DFT results

ωB97X-D3(BJ) run on gaseous BaO⁻, doublet, anion of: barium monoxide finished: Ba–O distance = 1.963 Å
PBE0-D3(BJ) run on gaseous Ba(OEt)2 finished: Ba-O bond length (central atom to ligand) = 2.253 Å, intrinsic atomic orbital partial charge on the central barium = 1.95 e, net Bader charge on the Ba center = 1.58 e